DFT results

Task: estimate the DFT (r2SCAN) result for perovskite KUO₃.
Answer: net magnetic moment 0.20 μB/atom